Calculated properties

crystal  symmetry  system  theory  remark  result
rhombohedral CdPdF$_{6}$  R-3  V$_\text{F}$  hybrid DFT (HSE06)  -  E(+/0) - E$_{VBM}$ 1.25 eV; E$_{CBM}$ - E(+/0) 2.83 eV; E(0/-) - E$_{VBM}$ 3.87 eV; E$_{CBM}$ - E(0/-) 0.21 eV
rhombohedral La$_{2}$PtAl$_{6}$Si$_{4}$(10-11) slab  R-3m  outermost layer La, subsurface Al  DFT (r2SCAN)  -  direction-averaged surface stress (tensile positive) 0.5 N/m
wurtzite AlN  P6$_{3}$mc  S$_\text{N}$-Sc$_\text{Al}$ associate  hybrid DFT (HSE06)  -  net spin magnetic moment m$_{s}$ at defect charge +1 0 μ_B; net spin magnetic moment m$_{s}$ at defect charge 0 1 μ_B
sapphire (Al$_{2}$O$_{3}$)  -  B$_\text{O}$  r²SCAN with HSE06 band edges  further charges may be stable  no. of unpaired electrons for defect charge -3 0.00